With ωB97M-V//ωB97X-D3(BJ), we obtain for the AsI + O channel of gas-phase AsOI dissociation (remark: not checked against measurements) an energy required to break the bond at T = 0 K of 4.91 eV.

Calculations on a free-standing 0.59 nm thick (101) film of MoSi2 in I4/mmm (6 atomic layers, both faces Si-terminated and cut 0.99 Å above the next Mo layer, with 7.4 O atoms/nm² adsorbed in an ordered layer on the top face, 300 K, current along [010]) with PBEsol on rescaled r²SCAN geometries (remark: not checked against measurements) yield a ballistic conductance per unit width at E − EF = -0.2 eV of 4.58 G₀/nm, a ballistic conductance per unit width at E − EF = -0.1 eV of 6.30 G₀/nm, a ballistic conductance per unit width at E − EF = +0.1 eV of 4.23 G₀/nm and a ballistic conductance per unit width at E − EF = +0.2 eV of 3.32 G₀/nm.